Computed values

r2SCAN + Boltzmann transport with a constant relaxation time gives Nb5Ga13 [Cmmm] (r2SCAN structure, axes c < a < b) (remark: this method missed its lab check on Hall coefficients for a constant mean free path; so anisotropic that a polycrystal's value can lie far from the mean) an ordinary R$_{H}$ at 295 K (H ∥ a, low-field limit, negative if electron-like) of 3.00 ×10⁻¹⁰ m³/C, an ordinary Hall coefficient for B ∥ b and ω$_{cτ}$ ≪ 1 at 295 K (R$_{H}$ < 0 for electrons) of 8.19 ×10⁻¹⁰ m³/C, a low-field ordinary Hall coefficient R$_{H}$ at 295 K for B ∥ c of 5.01 ×10⁻¹⁰ m³/C and an orientationally averaged weak-field ordinary Hall coefficient at 295 K of 5.40 ×10⁻¹⁰ m³/C. r2SCAN with semicore states predicts that an In atom (bonded to 5 O at 2.06 to 2.27 Å) in amorphous InGaZnO4 (cooled at 270 K/ps) (defect-free, quenched sample 2) (remark: such values missed their lab check, which had only other elements; a learned potential made the glass) has a ¹¹⁵In quadrupolar coupling constant C_Q of 475 MHz. HSE predicts that N on O's site next to N on O's site in wurtzite ZnO [P63mc] (charge -1, spin 1/2, about Cs symmetry, nucleus: O with 4 Zn at 1.96 to 2.02 Å, 3.22 Å from the atom with the most spin, mean of 2 alike) has a smallest-magnitude principal value of the ¹⁷O hyperfine tensor of -2.55 MHz, a principal component of A(¹⁷O) with the second-largest magnitude of -2.60 MHz, a ¹⁷O HFC principal value A$_{ii}$ (greatest in magnitude) of -11.2 MHz and a core contribution to the ¹⁷O Fermi contact term of 2.35 MHz. transition-state theory on ωB97M-V//r2SCAN+rVV10 gives the reaction SiHCl3(g) → SiCl3* + H* (dissociative adsorption) at two neighbouring top atoms (bare Si and bare Si) on 4H-SiC (0001) surface with the remaining sites H-covered (0.98 nm² simulation cell) (remark: r2SCAN+rVV10 missed its lab check on barriers; a barrierless path may exist; a spin crossing wasn't calculated; its electronic state is in doubt) a common logarithm of the barrier-crossing frequency per free site, in s⁻¹, from the gas at 1 Torr and 1100 °C of 2.9, a common logarithm of the barrier-crossing frequency per free site, in s⁻¹, from the gas at 1 Torr and 1350 °C of 2.9, a common logarithm of the barrier-crossing frequency per free site, in s⁻¹, from the gas at 1 Torr and 1600 °C of 2.9 and a log10(k/s⁻¹) from the adsorbed state at 1100 °C of 12.2. RPBE on rescaled r2SCAN geometries gives a freestanding 0.64-nm-thick (0001)-oriented thin film of hexagonal ruthenium [P6$_{3}$/mmc] (3 atomic planes, ordered array of 7.9 H adatoms per nm² on the upper surface, at 300 K, current flow in the [1$\bar{1}$00] direction) (remark: not checked against measurements) a Sharvin conductance per width G$_{Sh}$/W at a Fermi-level offset of -0.2 eV of 11.8 G₀/nm, a Sharvin conductance per width G$_{Sh}$/W at a Fermi-level offset of -0.1 eV of 12.0 G₀/nm, a Sharvin conductance per width G$_{Sh}$/W at a Fermi-level offset of +0.1 eV of 12.4 G₀/nm and a Sharvin conductance per width G$_{Sh}$/W at a Fermi-level offset of +0.2 eV of 12.7 G₀/nm. r2SCAN+rVV10 gives a vacuum-separated ZrO$_{2}$ (011) slab containing 12 cation planes and constructed from the non-centrosymmetric orthorhombic structure (space group Pca2_1) (P$_{s}$ along c, 1×2 surface mesh, O²⁻ added to and removed from the positive and negative faces respectively, 1 each per 76 Å² cell) (remark: the same calculation in HSE06 missed its lab check; the k-mesh can miss a band edge) an ionization energy from the bulk VBM at the positive polar surface of 6.26 eV and a bulk-referenced IP on the negative side of the polarization of 6.35 eV. scalar-relativistic r2SCAN predicts that an isolated pair of neutral Na and Mn atoms (lowest electronic state found, positive if the Mn end is positive) has a net electric dipole at a pair distance of 0.45 Å of 2.29 D, a net electric dipole at a pair distance of 0.5 Å of 1.68 D, a net electric dipole at a pair distance of 0.6 Å of 0.59 D, a net electric dipole at a pair distance of 0.7 Å of -0.22 D, a net electric dipole at a pair distance of 0.8 Å of -1.19 D and a net electric dipole at a pair distance of 0.9 Å of -1.94 D. r2SCAN on HSE06 geometries gives the C interstitial paired with a Ga substitutional in diamond cubic silicon [Fd$\bar{3}$m] (charge 0, spin 1/2, about C2v symmetry, nucleus: Si with 4 Si at 2.33 to 2.36 Å, 3.23 Å from the atom with the most spin, mean of 4 alike) (remark: the isotropic part lacks core polarization) an isotropic hyperfine constant a(²⁹Si) of -37.5 MHz and a ²⁹Si dipolar hyperfine coupling T (A∥ = a$_{iso}$ + 2T) of -4.19 MHz. ωB97X-D3(BJ) predicts that gaseous S(O)H2 (name: dihydridooxosulfur) has a mode 1 harmonic frequency (6 modes sorted low to high) of 1017 cm-1, a mode 2 harmonic frequency (6 modes sorted low to high) of 1085 cm-1, a mode 3 harmonic frequency (6 modes sorted low to high) of 1145 cm-1, a mode 4 harmonic frequency (6 modes sorted low to high) of 1271 cm-1, a mode 5 harmonic frequency (6 modes sorted low to high) of 2465 cm-1 and a mode 6 harmonic frequency (6 modes sorted low to high) of 2469 cm-1. HSE06-D3//r2SCAN+rVV10 gives BuSH adsorbed on diamond(100)-(2×1), with one H on each dimer atom (molecular adsorbate, areal density 0.99 nm⁻²) (remark: not checked against measurements) an adsorption energy (negative if bound) of -0.49 eV. HISS gives interstitial H in non-crystalline In-Zn oxide of metal ratio In:Zn = 1:5 (N = 150 atoms, sample 4) (remark: a learned potential made the glass; not checked against measurements) a level depth E$_{C}$ − ε(+1/-1) with each charge at its own most stable site (charge -1 limited to the hydride form) of -0.59 eV and an E$_{C}$ − ε(+1/-1) with each charge state at its lowest-energy site of -0.59 eV. LAK predicts that Ta3AlC2 [P63/mmc] (r2SCAN structure) has a ρ₀λ product along a (constant mean free path approximation) of 80.2 ×10⁻¹⁶ Ω m², a ρ₀λ product along c (constant mean free path approximation) of 108 ×10⁻¹⁶ Ω m² and a ρ·λ (constant-MFP model, with ρ taken as 3/Tr σ) of 87.8 ×10⁻¹⁶ Ω m². ωB97M-V//ωB97X-D3(BJ) gives the gas-phase reaction Si(CH3)3(N(CH3)2) + Si(NH2)(OSiH3)3 → Si(CH3)3(NHSi(OSiH3)3) + HN(CH3)2 (second reactant: a molecular model of an amino group on oxide; surface modeled: silicon oxynitride) (remark: not checked against measurements) an enthalpy change of the reaction at 298 K of -21.0 kJ/mol, a Gibbs free energy of the products relative to the reactants at 100 °C and 1 bar of -10.5 kJ/mol, a Gibbs free energy of the products relative to the reactants at 200 °C and 1 bar of -7.2 kJ/mol, a Gibbs free energy of the products relative to the reactants at 300 °C and 1 bar of -3.8 kJ/mol and a Gibbs free energy of the products relative to the reactants at 400 °C and 1 bar of -0.2 kJ/mol. HSE06 ΔSCF on r2SCAN geometries gives amorphous Ga2O3 (defect-free, quenched sample 2) (remark: such values missed their lab check; a learned potential made the glass) a change in the mean core-level separation E$_{b}$(O 1s) − E$_{b}$(Ga 2p) compared with the β-Ga$_{2}$O$_{3}$ crystal of -0.10 eV. rev-vdW-DF2 predicts that CHCC adsorbed on Si-terminated CoSi2(111) precovered with 8.1 O per nm² (1.12 nm² cell) (remark: the surface itself rearranges; the layer rearranges into a lower form than its reference; an adsorbed state may be short-lived; the layer has a lower arrangement that the search missed; the search may have missed a lower arrangement of the layer; may include a further rebuilding of the surface) has a sum of net atomic Bader charges over the adsorbate of -1.62 e, an adsorption-induced work function shift Δφ of -0.14 eV and a largest harmonic frequency of the adsorbed species of 3060 cm-1. DD-PBE0 on r2SCAN geometries gives interstitial Cu in amorphous La$_{2}$Si$_{2}$O$_{7}$ (charge state q = 0, arithmetic mean over cells) (remark: not checked against measurements; a learned potential made the glass; charge or spin leaves the guest in some cells) an effective migration barrier over 10 Å, measured from the lowest site of 1.72 eV. r2SCAN+rVV10//rev-vdW-DF2 gives the F-transfer step from adsorbed SiHF$_{3}$ to the Ir(111) surface, SiHF$_{3}$* → SiHF$_{2}$* + F* (remark: the same calculation in rev-vdW-DF2 missed its lab check; it probably has a faster way to split) a forward activation barrier from the adsorbed reactant of 0.92 eV and a transition-state energy referenced to the vapour-phase reactant of 0.59 eV. r2SCAN+rVV10 predicts that a surface Ta atom (bonded to 5 N, and to N of the adsorbate; 0.6 Å below the adsorbate-free surface's top heavy atom) beside intact adsorbed SiMe3(NHSiMe3) on clean cubic TaN(100) in a distorted geometry (θ = 0.65 nm⁻²) (remark: the thin slab distorts; the surface is metastable, as it has a lower form; at best metastable, as a reacted form is lower) has a smallest bonded Ta–N distance of 2.17 Å, a d$_{max}$(Ta–N) of 2.34 Å and a Ta–N(ads) bond length of 2.50 Å. rev-vdW-DF2 gives the Br-transfer step from adsorbed SiBr$_{2}$CH$_{3}$ to the W(110) surface, SiBr$_{2}$CH$_{3}$* → SiBrCH$_{3}$* + Br* (remark: not checked against measurements) a ΔE$_{rxn}$ (species adsorbed separately) of 1.82 eV. optB88-vdW//rev-vdW-DF2 predicts that the Al(CH$_{3}$)$_{2}$ClI + ScI$_{2}$ → Al(CH$_{3}$)ClI + Sc(CH$_{3}$)I$_{2}$ reaction with all species adsorbed on Al/Sc-terminated Al$_{3}$Sc(111) (remark: the same calculation in rev-vdW-DF2 missed its lab check; close to its periodic image, so may depend on the cell's size; the barrier may be too low, as DFT didn't follow the whole path; a lower minimum lies just before the saddle; only an estimate, as no saddle converged) has a barrier height from the separately adsorbed reactants of 1.05 eV. optB88-vdW//rev-vdW-DF2 gives the elementary step CH$_{2}$CH* + * → CH$_{2}$* + CH* on Pt(111) (remark: not checked against measurements) a ΔE$_{rxn}$ (species adsorbed separately) of -0.01 eV. r2SCAN ΔSCF predicts that an O atom (neighbours Ga at 1.95 Å (which has 5 O), In at 2.08 Å (5 O), In at 2.27 Å (6 O), In at 2.39 Å (6 O)) in amorphous In-Ga mixed oxide with a molar In-to-Ga ratio of 1:1 (quenched structure 2, no defects) (remark: not checked against measurements; a learned potential made the glass) has an O 1s XPS binding energy shift vs. the mean over O atoms in the defect-free film of 0.46 eV. RPBE ΔSCF on r2SCAN+rVV10 geometries gives a C atom (bonded to 3 H and C; one of 2 alike) of gaseous bis(ethylcyclopentadienyl)ruthenium (Ru(EtCp)2) (isolated molecule) (remark: its lab check passed, but lacked some of these elements) a C 1s ionization potential (IP, relative to vacuum, aligned to one experimental line) of 290.20 eV and an E$_{B}$(C 1s) − E$_{B}$(C 1s of C bonded to 4 H in gas-phase CH$_{4}$) of -0.64 eV. LAK on r2SCAN geometries predicts that an O atom (bonded to 3 Ga; 3.18 Å from the defect) at an O vacancy holding one H (charge +1; as H on metal; the missing O was bonded to 2 Ga and 1 Zn; nearest metals Zn at 1.9 Å, Ga at 2.1 Å, Ga at 2.2 Å, Ga at 3.2 Å and Zn at 3.2 Å) in amorphous Ga-Zn oxide (Ga:Zn = 1:1) (remark: such values missed their lab check; a learned potential made the glass) has a ¹⁷O quadrupolar coupling constant C_Q of 4.94 MHz.